At the DFT-r2SCAN level, Ag2BeSiTe4 (I-42m) shows a theoretical E_g^dir of 0.49 eV.
According to DFT-r2SCAN, the (10-11) surface of Lu3AlO6 (R-3) has an E_surf of 1.58 J/m2.